Calculated properties

According to hybrid DFT (HSE06), a (10-10)-oriented hexagonal NbIr3 surface (space group P63/mmc, #194) (t_film = 9.6 Å) (remark: doubtful: it includes the strain energy of another functional's geometry) has an E_surf of 3.30 J m-2.
At the PET-OMat-S (machine-learned potential) level, rhombohedral RuCoNi2 (space group R-3m, #166) shows an elastic stiffness c44 of 94.35 GPa, a polycrystalline Poisson's ratio ν (Hill average) of 0.292, a polycrystalline P-wave velocity of 6.010 km s⁻¹, a transverse elastic wave velocity in the polycrystal of 3.255 km s⁻¹ and an elastic Debye temperature θD of 475.4 K.
According to MACE-MPA-0 (machine-learned potential), tetragonal TaVMo (space group P4/nmm, #129) (remark: without LO-TO splitting) has a highest-frequency Γ mode without LO–TO splitting of 277 cm⁻¹.
According to DFT (r2SCAN), a (10-10) film of Ca3MnGa3Ge2 (about 12 Å thick (on the ordered crystal's own axes), with Y for the outermost Ca) has a density of states within about 0.2 eV of the Fermi energy of 0.336 states/eV per atom, a spin polarisation near the Fermi level of -28.30 % and a maximum atom-resolved spin moment of 3.863 Bohr magnetons.
According to MACE-MPA-0 (machine-learned potential), neutral zinc on the platinum site in tetragonal ScPt2Zn (space group P4/mmm, #123) (32-site supercell, all Δμ = 0 relative to the elemental phases) has an E_form of 1.41 eV.
At the TASK level, the (010) surface of TiMo3 (space group Cmmm) (6.7 Å film) shows a density of states within about 0.2 eV of the Fermi energy of 1.159 states/eV per atom.
According to DFT (PBEsol), orthorhombic MgZnS2 (space group Pna21, #33) has a lattice constant a of 6.746 Å, a b lattice parameter of 7.816 Å and a lattice parameter c of 6.332 Å.
At the DFT (PBEsol) level, monoclinic Rb2BaSn2Se4 (space group C2/m, #12) (remark: doubtful) shows a directional harmonic mean hole mass ⟨1/mh*⟩⁻¹ of 0.627 m_0.
According to SOGGA, orthorhombic ScTeSe (space group Cmcm, #63) (remark: doubtful: it includes the strain energy of another functional's geometry) has an enthalpy of formation of -1.18 eV atom⁻¹.
According to DFT (PBEsol), substitutional iron on the ruthenium site in cubic RuPdGa2 (space group Fm-3m, #225) (sublattice concentration 1/8) has a density of states within about 0.4 eV of the Fermi energy of 0.445 states/eV per atom, a spin polarisation near the Fermi level of 4.06 %, a net spin magnetic moment per cell of 1.082 Bohr magnetons and a maximum atom-resolved spin moment of 1.420 Bohr magnetons.
At the vdW-DF-cx level, substitutional gold on the tin site in chalcopyrite ZnSnAs2 (10% Au-doped) (remark: doubtful) shows a net spin magnetic moment per cell of 0.001 Bohr magnetons and a maximum atom-resolved spin moment of 0.000 Bohr magnetons.
According to hybrid DFT (HSE06), substitutional silver on the palladium site (13-fold site) in tetragonal Pd3Ge (space group I4/mcm, #140) (sublattice concentration 1/24) has a substitutional energy of 0.87 eV.